Computed values

Calculations on a Ga atom (bonded to 4 O; 3.08 Å from the defect) at an O vacancy holding two H (charge +2; as one H on metal and a hydroxyl; the missing O was bonded to 3 Ga; nearest metals Ga at 1.9 Å, Ga at 2.0 Å, Ga at 2.1 Å, Zn at 3.0 Å and Ga at 3.1 Å) in amorphous gallium zinc oxide with an atomic Ga:Zn ratio of 5:1 with LAK on r²SCAN geometries (remark: such values missed their lab check; a learned potential made the glass) yield a quadrupole interaction constant C_Q of the ⁷¹Ga nucleus of 17.1 MHz.

With DFT-r2SCAN, we obtain for a Ga atom (bonded to 6 O; to 5 O without the defect; 3.78 Å from the defect) at an O vacancy (charge +2; the missing O was bonded to 3 Ga; nearest metals Ga at 1.9 Å, Ga at 2.4 Å, Ga at 2.7 Å, Ga at 3.0 Å and Ga at 3.2 Å) in amorphous Ga2O3 (remark: such values missed their lab check; a learned potential made the glass) a quadrupole interaction constant C_Q of the ⁷¹Ga nucleus of 14.8 MHz and an asymmetry ηQ of the quadrupole coupling tensor of 0.39.

With LAK on r²SCAN geometries, we obtain for a Ga atom (bonded to 4 O; 3.61 Å from the defect) at an O vacancy holding one H (charge +1; as H on metal; the missing O was bonded to 1 In and 2 Ga; nearest metals Ga at 2.0 Å, In at 2.1 Å, Ga at 3.0 Å, Ga at 3.1 Å and Ga at 3.6 Å) in amorphous indium gallium oxide with an atomic In:Ga ratio of 1:5 (remark: such values missed their lab check; a learned potential made the glass) a quadrupole interaction constant C_Q of the ⁷¹Ga nucleus of 22.4 MHz.

Calculations on a Ga atom (with a share of the trapped electrons; neighbours O at 1.87, 1.90 and 1.96 Å; nearest metal Zn at 2.71 Å; 2.79 Å from the defect) at interstitial H (charge -1; as a hydroxyl; nearest metals Zn at 2.3 Å, Ga at 2.4 Å, Ga at 2.5 Å, Ga at 2.7 Å and Ga at 2.8 Å) in amorphous Ga-Zn oxide (Ga:Zn = 2:1) with DFT-r2SCAN (remark: such values missed their lab check; a learned potential made the glass; metals trap two of the electrons; includes a lasting rearrangement of the glass; the sign means little, as η is near 1) yield a quadrupole interaction constant C_Q of the ⁷¹Ga nucleus of 15.5 MHz and an asymmetry ηQ of the quadrupole coupling tensor of 0.84.

With HSE06 on r²SCAN geometries, we obtain for a Ga atom (bonded to 4 O; 2.25 Å from the defect) at an O vacancy (charge +2; the missing O was bonded to 3 Ga; nearest metals Ga at 1.8 Å, Ga at 1.8 Å, Ga at 2.3 Å, Zn at 3.3 Å and Zn at 3.4 Å) in amorphous Ga-Zn oxide (Ga:Zn = 1:1) (remark: such values missed their lab check; a learned potential made the glass; includes a lasting rearrangement of the glass) a quadrupole interaction constant C_Q of the ⁷¹Ga nucleus of 15.8 MHz.

Calculations on a Ga atom (bonded to 4 O; 3.92 Å from the defect) at an O vacancy holding one H (charge +1; as H on metal; the missing O was bonded to 1 In and 2 Ga; nearest metals Ga at 1.7 Å, In at 2.2 Å, Ga at 2.4 Å, In at 3.2 Å and Ga at 3.6 Å) in amorphous indium gallium oxide with an atomic In:Ga ratio of 1:2 with DFT-r2SCAN (remark: such values missed their lab check; a learned potential made the glass) yield a quadrupole interaction constant C_Q of the ⁷¹Ga nucleus of 18.4 MHz and an asymmetry ηQ of the quadrupole coupling tensor of 0.69.

With HSE06 on r²SCAN geometries, we obtain for a Ga atom (bonded to 4 O at 1.76 to 1.99 Å) in amorphous In-Ga-Zn-O (In:Ga:Zn = 1:4:1) (melt-quench model no. 7, without defects) (remark: such values missed their lab check; a learned potential made the glass; the sign means little, as η is near 1) a quadrupole interaction constant C_Q of the ⁷¹Ga nucleus of -37.7 MHz.

With DFT-r2SCAN, we obtain for a Ga atom (bonded to 4 O; 2.49 Å from the defect) at interstitial H (charge -1; as a hydroxyl; nearest metals Ga at 2.4 Å, Ga at 2.5 Å, In at 2.6 Å, Ga at 2.8 Å and In at 3.2 Å) in amorphous In-Ga-Zn-O (In:Ga:Zn = 2:3:1) (remark: such values missed their lab check; a learned potential made the glass; the structure isn't a minimum in HSE06; metals trap two of the electrons, and in HSE06 such forms are almost never as stable as charge +1) a quadrupole interaction constant C_Q of the ⁷¹Ga nucleus of 23.8 MHz and an asymmetry ηQ of the quadrupole coupling tensor of 0.40.